crystal & symmetry & method & formation energy from the elements [eV per atom] \\
\hline
LaIn2I5 & Amm2 & r2SCAN+rVV10 & -1.11 \\
CaPdN & P4/mmm & r2SCAN+rVV10 & -0.65 \\
Mn2GaAl & I4/mmm & r2SCAN & -0.28 \\
Pd3Ga & I4/mmm & r2SCAN & -0.47 \\
CsLiZnSe2 & I-4m2 & r2SCAN+rVV10 & -1.28 \\
LiOs2Be7Si2 & P3m1 & PBEsol & -0.32 \\
CaCo2B2 & I4/mmm & r2SCAN & -0.35 \\
SrPd2In2 & P4/nmm & PBEsol & -0.61 \\
Tl2I4O3 & Cm & r2SCAN+rVV10 & -0.46 \\
Ta2WRu & Fm-3m & r2SCAN & -0.32 \\
LiAlSn & P63mc & r2SCAN & -0.22 \\
YZnGe & P-6m2 & r2SCAN & -0.75 \\
CaZnSi & P63/mmc & r2SCAN+rVV10 & -0.53 \\
LaTeCl & Pnma & r2SCAN+rVV10 & -2.37 \\
CaCu3Co4O12 & Im-3 & r2SCAN+U & -1.21 \\
BaZnPF & P4/nmm & r2SCAN+rVV10 & -2.13 \\